How well do first-principles methods describe Mn2B (Fddd)?

Density: calculated: r2SCAN meta-GGA 7.799 g/cm³ | expt.: 7.19 g/cm³ (orthorhombic, FeCrB type, single crystal, X-ray diffraction)